Simulation summary

rev-vdW-DF2 run on substitutional F at a site 3.7 Å below the Cu(110) surface (remark: this method missed its lab check on pure metals) finished: substitution energy of F for Cu (F referenced to gas-phase HF minus ½ H2, Cu to solid Cu) = 1.84 eV
rev-vdW-DF2 run on an adlayer of atomic N on Si-terminated Mo5Si3(110), 1.01 nm² cell (remark: not checked against measurements; lies above a mixture of thinner and denser layers in rev-vdW-DF2) finished: mean energy of formation per adsorbate from N2(g) at 4.0 per nm² = -0.76 eV, mean energy of formation per adsorbate from N2(g) at 6.0 per nm² = -0.62 eV, mean energy of formation per adsorbate from N2(g) at 8.0 per nm² = -0.55 eV
RPBE//rev-vdW-DF2 run on splitting of surface-bound SiOC(CH3)(CHC(CH3)(O)) into surface-bound acac and one Si adatom on the (321) face of Mo, acac: acetylacetonate (remark: the top lies below the separated reactants or products) finished: energy barrier for the surface reaction from the adsorbed initial state = -0.01 eV
DD-PBE0 on HSE06 geometries run on InGaZnO4 (P2/m), Tc on Ga's site, Ga and Zn ordered in rows, charge +2, spin 1, about Cs symmetry, nucleus: O with 1 Tc at 1.83 Å, 1 Ga at 2.01 Å and 1 Zn at 2.11 Å, 1.83 Å from the atom with the most spin, mean of 2 alike finished: ¹⁷O hyperfine coupling (A_xx + A_yy + A_zz)/3 = -4.07 MHz, axial component of the ¹⁷O hyperfine tensor, (A∥ − A_iso)/2 = -10.0 MHz, nuclear quadrupole coupling constant of ¹⁷O = 6.11 MHz, ∫(ρ↑ − ρ↓) dV over the atom's Voronoi cell = 0.099 electrons
transition-state theory with Eckart tunneling on PW6B95-D3(BJ)//ωB97X-D3(BJ) run on gas-phase reaction MoOCl4 + B(OH)(OSiH3)2 → MoO(OB(OSiH3)2)Cl3 + HCl, second reactant: a molecular model of boron's hydroxyl; surface modeled: silica (remark: not checked against measurements) finished: log10 of the high-pressure-limit rate constant (cm³ molecule⁻¹ s⁻¹) at 100 °C = -19.5, log10 of the high-pressure-limit rate constant (cm³ molecule⁻¹ s⁻¹) at 200 °C = -18.7, log10 of the high-pressure-limit rate constant (cm³ molecule⁻¹ s⁻¹) at 300 °C = -18.1, log10 of the high-pressure-limit rate constant (cm³ molecule⁻¹ s⁻¹) at 400 °C = -17.7
LDA run on polar orthorhombic (Pca21) Hf0.5Zr0.5O2 with Gd on 6.25% of the cation sites and compensating vacancies on 1.56% of the O sites, (001)-oriented film, ε = +2% (biaxial), one Hf15Zr15Gd2O63 special quasirandom structure, monodomain, x1 along the long cell axis, x3 along P referenced to fluorite (remark: not checked against measurements) finished: clamped-film piezoelectric coefficient d33,f along the film normal = -6.19 pm/V
HSE06 run on zinc blende SiGe (F-43m), Se_Si, ordered compound, not a random alloy, M_tot(q = +1) = 1 μB, M_tot(q = 0) = 0 μB finished: total mass-weighted distortion ΔQ (+1/0) = 0.53 amu^½ Å, max. atomic displacement, +1/0 = 0.01 Å
transition-state theory on ωB97M-V//r2SCAN+rVV10 run on adsorbate-free InP(111)A in its (2×2) phase, reaction Zn(C2H5)2(g) → ZnC2H5* + C2H5* (dissociative adsorption; ZnC2H5 goes to the P atom and C2H5 to the In atom) at two bonded surface atoms (bare In and bare P), surface cell area 1.80 nm² (remark: r2SCAN+rVV10 missed its lab check on barriers) finished: lg(k/s⁻¹), adsorbed state → TS, at 400 °C = 11.0, lg(k/s⁻¹), adsorbed state → TS, at 550 °C = 11.2, lg(k/s⁻¹), adsorbed state → TS, at 700 °C = 11.3
rev-vdW-DF2 run on 5-layer stack of MoS2 in AbA CaC AbA CaC AcA stacking, anion positions in capital letters, lowest atomic plane first (remark: not checked against measurements) finished: lattice const. (fixed to the 1L value) = 3.163 Å, interlayer binding energy E_b per interface = 22.68 meV/Å^2, ΔV (top vacuum − bottom vacuum) = 62.9 mV, out-of-plane polarization P_2D (positive upward) = 0.557 pC/m
r2SCAN+rVV10 run on wz-AlN:Zn,Si with 16.7% Zn and 16.7% Si as percentages of all cation sites, (0001)-oriented film at +2% biaxial strain, single Al32Zn8Si8N48 special quasirandom structure (remark: not checked against measurements) finished: unit-cell edge length a = 3.160 Å, lattice constant c = 4.941 Å
LAK on r2SCAN geometries run on amorphous Ga-Zn-O with Ga:Zn = 1:1, O atom (neighbours Ga at 1.89 Å (which has 4 O), Ga at 1.91 Å (4 O), Zn at 1.99 Å (3 O), Zn at 2.18 Å (4 O); 3.34 Å from the defect) at an O vacancy (charge +1; the missing O was bonded to 2 Ga and 1 Zn; nearest metals Zn at 1.9 Å, Ga at 2.1 Å, Ga at 2.3 Å, Ga at 3.2 Å and Zn at 3.2 Å) (remark: a learned potential made the glass; it may ionize in a larger cell; this form is never the stable one in HSE06) finished: s contribution to the local spin moment in the PAW sphere = 0.009 electrons, l = 1 projected spin population in the atom's PAW augmentation sphere = 0.035 electrons
HSE06 on r2SCAN geometries run on amorphous phase of In-Ga-Zn-O with 2:2:1 cation stoichiometry, O atom (bonded to 2 In and 1 Ga; 3.60 Å from the defect) at interstitial H (charge -1; as a hydroxyl; nearest metals Ga at 2.3 Å, In at 2.6 Å, In at 2.7 Å, Ga at 2.7 Å and In at 2.9 Å) (remark: such values missed their lab check; a learned potential made the glass; the structure isn't a minimum in HSE06; metals trap two of the electrons, and in HSE06 such forms are almost never as stable as charge +1; the sign means little, as η is near 1) finished: nuclear quadrupole coupling constant C_Q of ¹⁷O = 2.97 MHz
r2SCAN run on tantalum (Ta) (Im-3m), biaxial tension, ε_xx = ε_yy, σ_zz = 0, z ⊥ (111) (remark: past the first instability in r2SCAN) finished: length of the most stretched Ta–Ta bond at 8% biaxial strain = 3.043 Å, length of the most stretched Ta–Ta bond at 10% biaxial strain = 3.092 Å, length of the most stretched Ta–Ta bond at 12% biaxial strain = 3.142 Å, length of the most stretched Ta–Ta bond at 14% biaxial strain = 3.193 Å, length of the most stretched Ta–Ta bond at 16% biaxial strain = 3.243 Å, length of the most stretched Ta–Ta bond at 18% biaxial strain = 3.294 Å
PBE0-D3(BJ)/SMD//B3LYP-D4 run on aqueous cleavage of the Si-Cl bond of Si(OSiH3)2(OH)-Cl (a cluster model of SiO2 with leftover Cl) by HF, 3 additional explicit H₂O, etchant at 1 mol L⁻¹, associative reaction path (remark: this method missed its lab check; the change with temperature is unreliable) finished: base-10 logarithm of the per-bond Eyring rate in s⁻¹ at 80 °C and an etchant concentration of 1 mol L⁻¹ = 4.0
r2SCAN+rVV10 run on polar orthorhombic (space group No. 29, Pca2_1) ZrO2 containing Mo on 12.5% of cation sites and compensating cation-site vacancies on 6.25% of cation sites, 0 GPa, Zr26Mo4O64 quasirandom supercell, single configuration finished: mean static relative permittivity at constant strain = 30.2, static dielectric constant along the long a axis at fixed strain = 22.6, static dielectric constant along b at fixed strain = 30.9, static relative permittivity ε_r along the polar c-axis at constant strain = 36.9
r2SCAN on r2SCAN+rVV10 geometries run on gaseous N,N'-dimethyl-2,4-pentanediimine (enamine) (Hnacnac), C atom (bonded to 3 H and N; C-N 1.45 Å), in the isolated-molecule limit finished: ground-state q_Bader(C) = 0.38 e, Bader charge on C in the core-hole state, including the charge of the hole = -0.77 e
r2SCAN run on iridium (Ir) (Fm-3m), interstitial hydrogen paired with off-centre substitutional oxygen on the iridium site, supercell: 108 sites, separation: 5.18 Å, shared host neighbors: none, Ir neighbors: 6 for H, 3 for O finished: distance of the oxygen atom from its nominal lattice position = 1.11 Å
HSE06 run on disilicon dinitride oxide (Si2N2O) (Cmc2_1), (F_O + H_i) complex, charge -1, spin 1/2, about Cs symmetry, nucleus: O with 2 Si at 1.62 Å, 3.32 Å from the atom with the most spin (remark: this charge is never the stable one) finished: ¹⁷O hyperfine coupling (A_xx + A_yy + A_zz)/3 = -5.77 MHz, axial component of the ¹⁷O hyperfine tensor, (A∥ − A_iso)/2 = -1.87 MHz, nuclear quadrupole coupling constant of ¹⁷O = -5.24 MHz, quadrupolar asymmetry parameter η_Q = 0.10, ∫(ρ↑ − ρ↓) dV over the atom's Voronoi cell = 0.027 electrons, atomic s spin population ρ_s (PAW sphere) = 0.001 electrons
LC-ωPBE-D3(BJ)/SMD//B3LYP-D4 run on the aqueous cleavage of the Si-N bond of Si(NH2)2(OH)-NHSiH3 (a cluster model of silicon nitride) by HF with H3O⁺, 3 further explicit waters, etchant at 1 mol/L, its parts already together, an alternative to the lowest path found, associative path (remark: this method missed its lab check; ωB97M-V's Si-N barriers are far below those from measured etch rates) finished: free energy of activation ΔG_act (25 °C, max. rise from reactants or any prior minimum) = 40.1 kJ mol⁻¹
r2SCAN+rVV10 on rescaled r2SCAN geometries run on Pd (Fm-3m), interstitial O, under 1 bar each of H2O and H2, if no compound forms (remark: the same calculation in r2SCAN missed its lab check on heats of solution; run without spin, though r2SCAN would give the crystal moments) finished: log₁₀ solubility of O (O/host atomic ratio) at 100 °C = -39.8, log₁₀ solubility of O (O/host atomic ratio) at 400 °C = -22.9, log₁₀ solubility of O (O/host atomic ratio) at 800 °C = -14.9
transition-state theory on HSE06-D3(BJ)//r2SCAN+rVV10 run on a-SiO2 (4.1 OH/nm²), reaction [C4H7O2]* + MoCl5 → Cl* + [C4H7O2]MoCl4 at a full inhibitor layer of butanoic acid (bound by nPrCOOH + OH* → C4H7O2* + H2O; 3.4 per nm²), less one molecule per cell,, supercell area 1.45 nm², p_gas = 10 Pa (remark: not checked against measurements; one patch of a glass that a learned potential made; the slab has a lower form; with estimated vibrations) finished: base-10 logarithm of the unimolecular rate constant from the adsorbed state in s⁻¹ at 400 °C = -2.1
rev-vdW-DF2//r2SCAN+rVV10 run on clean tungsten (110) surface, MoO2Cl2 adsorbed on a full inhibitor layer of aniline (bound by aniline → C6H6N* + ½ H2; 2.0 per nm²), 1.48 nm² surface unit cell (remark: not checked against measurements) finished: non-dissociative adsorption energy (negative if bound) = -4.00 eV
LDA on r2SCAN+rVV10 geometries run on slab model of the orthorhombic Pca21 ZrO2 (001) surface (free-standing, 6 cation layers), polar axis c, with 2 × (O added as a peroxide) on each face per 27 Å² cell, faces named by its polarization as cut (remark: not checked against measurements; the film left that phase as it relaxed, and what it became depends on the search; rough, as the bare film leaves this phase) finished: energy change on O2 uptake by the bare film to form peroxide, per oxygen atom added (negative if favored) = -0.328 eV
DD-PBE0 on HSE06 geometries run on silicon-I, Mn_i, charge 0, spin 3/2, about C3v symmetry, nucleus: Mn with 10 Si at 2.42 to 2.79 Å, part of the defect and with the most spin (remark: transition-metal guests' couplings missed their lab check; the orbital term is left out, and may be large) finished: isotropic ⁵⁵Mn HFC a_iso = -113 MHz, ⁵⁵Mn anisotropic hyperfine coupling b (A∥ = a + 2b) = 11.6 MHz